Mg-doped Σ3 (110) twist grain boundary of bcc Mo, 1.19 at/nm² of solute / PBEsol (remark: the same calculation in r2SCAN missed its lab check; the solute's site lies off the boundary plane) / segregation energy at the most stable site, relative to the most stable site in bulk Mo (negative = bound) 0.07 eV